{"formula": "braggite (PdPt3S4)", "xc": "r²SCAN", "minimum Pd–S interatomic distance [Å]": 2.33, "minimum Pt–S interatomic distance [Å]": 2.33}
{"formula": "MgP2", "sg": "P43212", "xc": "r²SCAN", "Mg-site V_zz [×10²¹ V/m²]": -0.64, "EFG asymmetry parameter η at the Mg site": 0.44, "absolute value of eQV_zz/h at the magnesium nucleus [MHz]": 3.08, "highest nuclear quadrupole resonance frequency of magnesium [MHz]": 0.891}